When cubic TbPdCu4 (space group F-43m) is calculated with DFT-PBE, the formation energy is -0.36 eV per atom. When rhombohedral RbSbF6 (space group R-3) is calculated with PBE0, the formation energy is -2.67 eV per atom. When tetragonal KNi2Se2 (space group I4/mmm) is calculated with r2SCAN+rVV10, the largest atomic moment is 0.94 μB, the magnetisation is 0.27 T, the size of the spin polarisation at Fermi level is 26 % and the lead of parallel spins over the best other order is 9 meV per magnetic atom. We ran DFT-PBE on rhombohedral Cs5GdS4 (space group R3) and found that its net magnetic moment is 0.70 μB per atom. We ran r2SCAN+U on tetragonal LiCoCrF6 (space group P4_2nm) and found that its density is 3.93 g/cm³ and its energy above competing phases is -18 meV/atom. We ran DFT (r2SCAN) on BaEuSi2O6 (space group P21) (remark: the magnetic order is undecided) and found that its largest atomic moment is 6.75 μB, its magnetisation is 0.54 T and its lead of parallel spins over the best other order is 0.0 meV per magnetic atom. We ran a learned potential, on a structure that the potential relaxed and DFT didn't on monoclinic PbBiFeS4 (space group P2/c) and found that its volume by a learned potential, on a structure that it relaxed and DFT didn't is 24.31 Å³ per atom, its formation energy by a learned potential, on a structure that it relaxed and DFT didn't is -0.352 eV per atom and its energy above rivals by a learned potential, on a structure that it relaxed and DFT didn't is 125 meV per atom. We ran DFT (r2SCAN) on KNbTe2 (space group P21/m) and found that its volume is 28.7 Å³ per atom.